{"formula": "wurtzite Zn0.67Mg0.33O with Sr on 16.7% of the cation sites", "case": "stress-free, one quasi-random Zn24Mg16Sr8O48 cell", "xc": "r2SCAN", "remark": "not checked against measurements", "kt2 (electromechanical coupling) [%]": 13.7}